Calculated properties

Ag5AuCu2 (I4/mmm) | MACE-MPA-0 (machine-learned potential) | elastic stiffness coefficient c44: 44.54 GPa | Poisson's ratio (Voigt–Reuss–Hill average): 0.356 | v_L (polycrystal): 3.566 km/s | polycrystalline transverse sound velocity: 1.686 km/s | Debye temperature from elastic wave velocities: 221.5 K
Sc2SeTe (R-3m) | MACE-MPA-0 (machine-learned potential) | elastic stiffness coefficient c44: 48.20 GPa | Poisson's ratio (Voigt–Reuss–Hill average): 0.260 | v_L (polycrystal): 4.580 km/s | polycrystalline transverse sound velocity: 2.608 km/s | Debye temperature from elastic wave velocities: 303.2 K
AgHfSn (P63mc) | MACE-MPA-0 (machine-learned potential) | elastic stiffness coefficient c44: 60.84 GPa | Poisson's ratio (Voigt–Reuss–Hill average): 0.302 | v_L (polycrystal): 3.807 km/s | polycrystalline transverse sound velocity: 2.027 km/s | Debye temperature from elastic wave velocities: 245.1 K
Ir2ScZr (P4/mmm) | MACE-MPA-0 (machine-learned potential) (remark: doubtful: it relaxed to a cell whose proportions differ from the given one's by over 8%) | elastic stiffness coefficient c44: 68.32 GPa | Poisson's ratio (Voigt–Reuss–Hill average): 0.397 | v_L (polycrystal): 4.092 km/s | polycrystalline transverse sound velocity: 1.689 km/s | Debye temperature from elastic wave velocities: 219.0 K
Al2CTe (I-42d) | PET-OMAD-S (machine-learned potential) | elastic stiffness coefficient c44: 83.83 GPa | Poisson's ratio (Voigt–Reuss–Hill average): 0.254 | v_L (polycrystal): 6.221 km/s | polycrystalline transverse sound velocity: 3.574 km/s | Debye temperature from elastic wave velocities: 446.6 K
Al2N7Sc3Y2 (R-3m) | PET-OMat-S (machine-learned potential) | elastic stiffness coefficient c44: 112.5 GPa | Poisson's ratio (Voigt–Reuss–Hill average): 0.247 | v_L (polycrystal): 8.430 km/s | polycrystalline transverse sound velocity: 4.885 km/s | Debye temperature from elastic wave velocities: 714.4 K
Sr4PtAu (P4/mmm) | PET-OMat-S (machine-learned potential) | elastic stiffness coefficient c44: 6.68 GPa | Poisson's ratio (Voigt–Reuss–Hill average): 0.324 | v_L (polycrystal): 2.869 km/s | polycrystalline transverse sound velocity: 1.464 km/s | Debye temperature from elastic wave velocities: 147.9 K
Ag3Te2 (P4mm) | SevenNet-0 (machine-learned potential) | elastic stiffness coefficient c44: 2.78 GPa | Poisson's ratio (Voigt–Reuss–Hill average): 0.432 | v_L (polycrystal): 2.607 km/s | polycrystalline transverse sound velocity: 0.903 km/s | Debye temperature from elastic wave velocities: 103.9 K
CrV3 (P4/mmm) | PBEsol | elastic stiffness coefficient c44: -0.12 GPa
Al5N6Sc (P-4m2) | PET-MAD-S 1.6 (machine-learned potential) | elastic stiffness coefficient c44: 113.2 GPa | Poisson's ratio (Voigt–Reuss–Hill average): 0.275 | v_L (polycrystal): 9.778 km/s | polycrystalline transverse sound velocity: 5.449 km/s | Debye temperature from elastic wave velocities: 810.9 K
Cd6HgSe3Te4 (R3m) | PBEsol | elastic stiffness coefficient c44: 12.38 GPa | Poisson's ratio (Voigt–Reuss–Hill average): 0.356 | v_L (polycrystal): 3.240 km/s | polycrystalline transverse sound velocity: 1.530 km/s | Debye temperature from elastic wave velocities: 162.2 K
SrGaAlS4 (P4/nbm) | PET-OMAD-S (machine-learned potential) | elastic stiffness coefficient c44: 20.32 GPa | Poisson's ratio (Voigt–Reuss–Hill average): 0.253 | v_L (polycrystal): 4.576 km/s | polycrystalline transverse sound velocity: 2.632 km/s | Debye temperature from elastic wave velocities: 306.5 K
Li2CdSiSe4 (I-4) | PET-OMat-S+D3(BJ) (machine-learned potential) | elastic stiffness coefficient c44: 21.81 GPa | Poisson's ratio (Voigt–Reuss–Hill average): 0.328 | v_L (polycrystal): 3.762 km/s | polycrystalline transverse sound velocity: 1.905 km/s | Debye temperature from elastic wave velocities: 221.9 K
AuNi5Sn2 (I4/mmm) | PBEsol | elastic stiffness coefficient c44: 94.69 GPa | Poisson's ratio (Voigt–Reuss–Hill average): 0.333 | v_L (polycrystal): 4.910 km/s | polycrystalline transverse sound velocity: 2.457 km/s | Debye temperature from elastic wave velocities: 345.3 K
CCuV2 (R3m) | PET-OMAD-S (machine-learned potential) | elastic stiffness coefficient c44: 65.46 GPa | Poisson's ratio (Voigt–Reuss–Hill average): 0.309 | v_L (polycrystal): 6.499 km/s | polycrystalline transverse sound velocity: 3.417 km/s | Debye temperature from elastic wave velocities: 510.4 K
CuSi2Ti (P4/nmm) | PET-OMat-S (machine-learned potential) | elastic stiffness coefficient c44: 105.1 GPa | Poisson's ratio (Voigt–Reuss–Hill average): 0.225 | v_L (polycrystal): 6.953 km/s | polycrystalline transverse sound velocity: 4.140 km/s | Debye temperature from elastic wave velocities: 569.3 K
AgAl3Co2 (P4/mmm) | PET-OMAD-S (machine-learned potential) | elastic stiffness coefficient c44: 73.81 GPa | Poisson's ratio (Voigt–Reuss–Hill average): 0.273 | v_L (polycrystal): 6.042 km/s | polycrystalline transverse sound velocity: 3.375 km/s | Debye temperature from elastic wave velocities: 478.0 K
Ba2InOSr (P4/mmm) | MACE-MPA-0 (machine-learned potential) | elastic stiffness coefficient c44: 29.79 GPa | Poisson's ratio (Voigt–Reuss–Hill average): 0.243 | v_L (polycrystal): 3.507 km/s | polycrystalline transverse sound velocity: 2.043 km/s | Debye temperature from elastic wave velocities: 211.9 K
KAsS2 (P-3m1) | PET-OMAD-S+D3(BJ) (machine-learned potential) | elastic stiffness coefficient c44: 32.90 GPa | Poisson's ratio (Voigt–Reuss–Hill average): 0.261 | v_L (polycrystal): 5.195 km/s | polycrystalline transverse sound velocity: 2.956 km/s | Debye temperature from elastic wave velocities: 350.6 K
La2YAlO6 (R-3) | PET-MAD-S 1.6+D3(BJ) (machine-learned potential) | elastic stiffness coefficient c44: 34.61 GPa | Poisson's ratio (Voigt–Reuss–Hill average): 0.367 | v_L (polycrystal): 5.771 km/s | polycrystalline transverse sound velocity: 2.643 km/s | Debye temperature from elastic wave velocities: 378.0 K
Br2Sr2Te (R-3m) | MACE-MPA-0+D3(BJ) (machine-learned potential) | elastic stiffness coefficient c44: 5.07 GPa | Poisson's ratio (Voigt–Reuss–Hill average): 0.285
Hg4SeTe3 (I-42m) | PBEsol | elastic stiffness coefficient c44: 20.82 GPa | Poisson's ratio (Voigt–Reuss–Hill average): 0.356 | v_L (polycrystal): 2.814 km/s | polycrystalline transverse sound velocity: 1.332 km/s | Debye temperature from elastic wave velocities: 139.1 K
N4NbTaTi2 (P3m1) | SevenNet-l3i5 (machine-learned potential) | elastic stiffness coefficient c44: 38.59 GPa | Poisson's ratio (Voigt–Reuss–Hill average): 0.417 | v_L (polycrystal): 6.054 km/s | polycrystalline transverse sound velocity: 2.286 km/s | Debye temperature from elastic wave velocities: 330.6 K
B2Pt6Y (P6/mmm) | SevenNet-0 (machine-learned potential) | elastic stiffness coefficient c44: 5.97 GPa | Poisson's ratio (Voigt–Reuss–Hill average): 0.434